First-principles data

formula & space group & theory & magnetic moment [μ_B/atom] \\
\hline
CrMnAlSb & P21 & optB88-vdW & 0.80 \\